Calculated properties

Crystal & Case & Method & Remark & ΔE$_{rxn}$ [eV] \\
\hline
near-interface Si dangling bond with two C and one N back-bonds at nitrided SiO$_2$ on 4H-SiC(11$\bar{2}$0) & 0.6 Å into the 4H-SiC from interface 1, total charge 0, reaction: Si• + HCl → Si-Cl + H & DFT-r2SCAN & one path at one site in one model; the start is hardly a minimum; the reactants have a lower arrangement; the products have a lower arrangement; not checked against measurements & -0.44 \\
regular Ge-Ge bond site in the near-interface region of Ge(001) with a nitrided GeO$_{2}$ dielectric & 1.1 Å into the Ge from interface 2, total charge 0, reaction: among the atoms of Ge-Ge + HF, a step that breaks Ge-Ge and F-H and forms Ge-H, Ge-H and Ge-F & DFT-r2SCAN & one path at one site in one model; not checked against measurements & 0.56 \\
O vacancy near the o-Hf$_{0.5}$Zr$_{0.5}$O$_{2}$(100)/a-SiO$_{2}$ interface & 0.7 Å into the orthorhombic Hf0.5Zr0.5O2 from interface 1, total charge 0, reaction: the O vacancy + H2 → 2 H on its cations & r²SCAN+rVV10 & one path at one site in one model; the start was held apart, and is no minimum; the H2 is bound to the site; not checked against measurements & -1.99 \\
As dangling bond, one As, one Ga and one In backbond, near the Al$_{2}$O$_{3}$/In$_{0.5}$Ga$_{0.5}$As(001) interface with As-terminated In$_{0.5}$Ga$_{0.5}$As & 1.4 Å into the In0.5Ga0.5As from interface 2, the lower As-terminated (001) face of In0.5Ga0.5As against Al2O3, total charge +1, reaction: As-H + H in a bond of the channel → bare As + H2 & DFT-HSE06 & one path at one site in one model; the bonds that change differ from those named; an end point may not be fully relaxed; the path dips below its end; the reactants have a lower arrangement; the products have a lower arrangement; not checked against measurements & 0.66 \\
normal Si–Si bond in the vicinity of the Si$_{0.75}$Ge$_{0.25}$(001)/SiO$_{2}$ interface (Si$_{0.75}$Ge$_{0.25}$ at the in-plane lattice constant of Si) & 1.6 Å into the Si0.75Ge0.25 from interface 1, total charge 0, reaction: Si-Si + HCl → Si-Cl + H-Si & DFT-r2SCAN & one path at one site in one model; not checked against measurements & 0.47 \\
unsaturated bond on a Ge atom bonded to three other Ge atoms, close to the interface of Al$_{2}$O$_{3}$ on Ge(001) & 0.7 Å into the Ge from interface 1, the upper (001) face of Ge against Al2O3, total charge 0, reaction: Ge-H → bare Ge + H in a nearby bond & DFT-HSE06 & one path at one site in one model; the bonds that change differ from those named; may include a change elsewhere in the stack; not checked against measurements & 0.87 \\
trivalent silicon defect (neighbors: 2 Ge + 1 O) near the interface of Si-lattice-matched strained Si$_{0.75}$Ge$_{0.25}$(001) with a HfO$_{2}$-on-SiO$_{2}$ dielectric & 0.4 Å into the Si0.75Ge0.25 from interface 4, the lower (001) face of Si0.75Ge0.25 against SiO2, total charge 0, reaction: among the atoms of Si-Cl + H2O, a step that breaks Si-Cl and forms Si-O, Hf-Cl and Cl-H & HISS & one path at one site in one model; the reactants have a lower arrangement; not checked against measurements & -1.09 \\
a Si dangling bond (backed by two Si and one O) near the interface of HfO2/SiO2 on Si(001) & 0.5 Å into the Si from interface 4, the lower (001) face of Si against SiO2, total charge 0, reaction: among the atoms of Si-H + HF, a step that breaks Si-H, O-H and Hf-F and forms Si-F, Hf-H and H-H & r²SCAN+rVV10 & one path at one site in one model; the start differs between HSE06 and r2SCAN; not checked against measurements & -0.96 \\
near-interface C dangling bond with three Si back-bonds at Al$_{2}$O$_{3}$/4H-SiC(0001) & 1.0 Å into the 4H-SiC from interface 2, the C face, (000-1), of 4H-SiC against Al2O3, total charge +1, reaction: among the atoms of C-H + H in a bond of the channel, a step that breaks C-Si, C-H and Si-H and forms C-H, C-Si and O-Al & HISS & one path at one site in one model; the same calculation in HSE06 missed its lab check & 0.52 \\
a-Al$_{2}$O$_{3}$/a-InGa$_{3}$Zn$_{2}$O$_{8}$ interface with a nearby oxygen vacancy & 1.7 Å into the amorphous InGa3Zn2O8 from interface 2, total charge 0, reaction: the O vacancy + H2 → 2 H on its cations & DFT-r2SCAN & one path at one site in one model; not checked against measurements & -0.12 \\
non-defect Al-O bond near the interface of a-Al$_{2}$O$_{3}$ covered by a-HfO$_{2}$ & 0.3 Å into the amorphous Al2O3 from interface 2, total charge 0, reaction: among the atoms of Al-O + H2, a step that breaks H-H and forms Hf-H, Hf-H and O-H & DFT-HSE06 & one path at one site in one model; not checked against measurements & 0.84 \\
regular O atom near the interface of amorphous SiO2 on β-Ga2O3(-201) & 1.3 Å into the amorphous SiO2 from interface 2, total charge +1, reaction: among the atoms of O-H, a step that breaks Ga-O, Ga-O and O-H and forms O-H & DFT-HSE06 & one path at one site in one model; the products have a lower arrangement; not checked against measurements & 0.62 \\
non-defect Al-O bond near the interface of a-InGaZnO$_{4}$ covered by a-Al$_{2}$O$_{3}$ & 0.3 Å into the amorphous InGaZnO4 from interface 1, total charge 0, reaction: among the atoms of Al-O + HF, a step that breaks In-O, In-O, In-O, In-O, In-O, O-Al and O-H and forms In-F, In-O, In-O, In-O, In-O, O-Al and O-H & DFT-r2SCAN & one path at one site in one model; may include a change elsewhere in the stack; not checked against measurements & 0.23 \\
near-interface N dangling bond back-bonded to two Si for Si$_{3}$N$_{4}$ on polar Al$_{0.25}$Ga$_{0.75}$N faces & 2.7 Å into the amorphous Si3N4 from interface 1, the metal face, (0001), of Al0.25Ga0.75N against Si3N4, total charge 0, reaction: N• + H2 → N-H + H & DFT-HSE06 & one path at one site in one model; the dangling bond's spin starts on another atom; the released atom ends up bonded, not free; not checked against measurements & -1.69 \\
unsaturated bond on a Ge atom bonded to three other Ge atoms, close to the interface of HfO$_{2}$ on Ge(001) & 0.7 Å into the Ge from interface 2, the lower (001) face of Ge against HfO2, total charge 0, reaction: Ge• + H2 → Ge-H + H & RPBE & one path at one site in one model; the released atom ends up bonded, not free; an end point may not be fully relaxed; the path dips below its end; not checked against measurements & 0.39 \\
a regular In-O bond near the interface of amorphous SiO2 on amorphous InGaZnO4 (model 2) & 0.4 Å into the amorphous SiO2 from interface 1, total charge 0, reaction: In-O + H2O → In-OH + H-O & DFT-r2SCAN & one path at one site in one model; the bonds that change differ from those named; an end point may not be fully relaxed; the path dips below its end; the start differs between HSE06 and r2SCAN; not checked against measurements & 1.34 \\
undercoordinated N atom with a dangling bond and back bonds to two Ga and one Al near the interface between Al$_{2}$O$_{3}$ and (0001) Al$_{0.25}$Ga$_{0.75}$N & 1.1 Å into the Al0.25Ga0.75N from interface 2, the N face, (000-1), of Al0.25Ga0.75N against Al2O3, total charge 0, reaction: N• + H2 → N-H + H & RPBE & one path at one site in one model; the start was held apart, and is no minimum; not checked against measurements & -0.61 \\
dangling bond on Si back-bonded to one Ge, one O and one Si near the interface between SiO$_{2}$ and Si$_{0.5}$Ge$_{0.5}$(001) strained to the Si lattice & 0.7 Å into the Si0.5Ge0.5 from interface 2, total charge +1, reaction: among the atoms of Si-H + H on an anion, a step that breaks O-H and forms H-H & DFT-r2SCAN & one path at one site in one model; the same calculation in HSE06 missed its lab check & 0.06 \\
threefold-coordinated O with a dangling bond (bonded to three Hf) near the a-HfO$_{2}$/monolayer-WS$_{2}$ interface & 1.4 Å into the amorphous HfO2 from interface 2, total charge 0, reaction: O-H + H′2 → O-H′ + HH′ & r²SCAN+rVV10 & one path at one site in one model; not checked against measurements & 0.00 \\
non-defect Zn-O bond near the interface of a-In$_{3}$GaZn$_{2}$O$_{8}$ covered by a-HfO$_{2}$ & 0.9 Å into the amorphous HfO2 from interface 1, total charge 0, reaction: among the atoms of Zn-O + HF, a step that breaks O-H and Hf-O and forms Zn-O, O-Hf and O-H & DFT-r2SCAN & one path at one site in one model; not checked against measurements & -0.54 \\
normal O site near the interface of an amorphous HfO$_{2}$ film on amorphous InGa$_{3}$Zn$_{2}$O$_{8}$ & 6.3 Å into the amorphous InGa3Zn2O8 from interface 2, total charge +1, reaction: O-H → H on another O, sought towards the channel's middle & DFT-r2SCAN & one path at one site in one model; the start is hardly a minimum; the reactants have a lower arrangement; the products have a lower arrangement; not checked against measurements & -0.73 \\
unsaturated bond on a Si atom bonded to three other Si atoms, close to the interface of Al$_{2}$O$_{3}$ on Si(001) & 0.5 Å into the Si from interface 2, the lower (001) face of Si against Al2O3, total charge 0, reaction: Si• + HF → Si-F + H & r²SCAN+rVV10 & one path at one site in one model; the released atom ends up bonded, not free; an end point may not be fully relaxed; the path dips below its end; the products have a lower arrangement; not checked against measurements & -0.18 \\
O vacancy near the interface of monoclinic HfO$_{2}$(001) on amorphous SiO$_{2}$ & 2.2 Å into the amorphous SiO2 from interface 1, total charge 0, reaction: among the atoms of Si-Si + HF, a step that breaks Hf-F, O-Si, Si-F, Si-O and Si-H and forms Si-H and Si-F & DFT-r2SCAN & one path at one site in one model; not checked against measurements & 1.80 \\
a regular Si-Si bond near the interface of nitrided SiO2 on Si(001) & 1.2 Å into the Si from interface 1, total charge 0, reaction: Si-Si + HCl → Si-Cl + H-Si & HISS & one path at one site in one model; not checked against measurements & -0.03 \\
a regular Al-O bond near the interface of amorphous Al2O3 on amorphous In3GaZn2O8 & 2.8 Å into the amorphous Al2O3 from interface 2, total charge 0, reaction: among the atoms of Al-O + HF, a step that breaks O-Al, Al-O, Al-O and O-H and forms Al-O, Al-O and O-H & DFT-HSE06 & one path at one site in one model; not checked against measurements & -0.47 \\
an N dangling bond (backed by two Si and one Ga) near the interface of Si3N4 on the polar faces of GaN & 1.3 Å into the amorphous Si3N4 from interface 1, the Ga face, (0001), of GaN against Si3N4, total charge 0, reaction: N-H + H′2 → N-H′ + HH′ & DFT-r2SCAN & one path at one site in one model; an end point may not be fully relaxed; the path dips below its end; not checked against measurements & 0.00 \\
an N vacancy near the interface of Si3N4 on Si(001) & 3.7 Å into the amorphous Si3N4 from interface 1, total charge +1, reaction: the N vacancy + H2 → 2 H on its cations & HISS & one path at one site in one model; not checked against measurements & -1.18 \\
a regular O atom near the interface of amorphous HfO2 on amorphous InGaZnO4 & 3.3 Å into the amorphous HfO2 from interface 2, total charge +1, reaction: O-H → H on another O, sought towards the channel's middle & HISS & one path at one site in one model; the reactants have a lower arrangement; the products have a lower arrangement; not checked against measurements & -0.13 \\
N_2O≡Si dangling bond near the Si(001)/Si$_{4}$O$_{5}$N$_{2}$ interface & 4.1 Å into the amorphous Si4O5N2 from interface 1, total charge 0, reaction: Si-H → bare Si + H on a nearby anion & HISS & one path at one site in one model; an end point may not be fully relaxed; the path dips below its start; not checked against measurements & 0.41 \\
regular Ga-O bond near the interface of amorphous Al2O3 on β-Ga2O3(-201) & 1.8 Å into the β-Ga2O3 from interface 1, total charge 0, reaction: Ga-O + H2 → Ga-H + H-O & RPBE & one path at one site in one model; an end point may not be fully relaxed; the reactants have a lower arrangement; the products have a lower arrangement; not checked against measurements & 1.02 \\
a-HfO$_{2}$/a-In$_{2}$O$_{3}$ interface with a nearby oxygen vacancy & 1.0 Å into the amorphous HfO2 from interface 1, total charge 0, reaction: the O vacancy + H2 → 2 H on its cations & HISS & one path at one site in one model; an end point may not be fully relaxed; may include a change elsewhere in the stack; the path dips below its start; not checked against measurements & -1.29 \\
unsaturated bond on a Ga atom bonded to three N atoms, close to the interface of SiO$_{2}$ on the polar faces of Al$_{0.25}$Ga$_{0.75}$N & 0.6 Å into the Al0.25Ga0.75N from interface 1, the metal face, (0001), of Al0.25Ga0.75N against SiO2, total charge 0, reaction: Ga• + HF → Ga-F + H & DFT-r2SCAN & one path at one site in one model; the released atom ends up bonded, not free; an end point may not be fully relaxed; the path dips below its end; not checked against measurements & -1.08 \\